Calculated properties

B2GP-PLYP-D3(BJ)//ωB97X-D3(BJ) gives e + Rh(SiH3)(CO)3 → SiH3 + Rh(CO)3+ + 2e (dissociative ionization, gas phase) (remark: not checked against measurements) a thermochemical threshold energy at 0 K of 10.57 eV.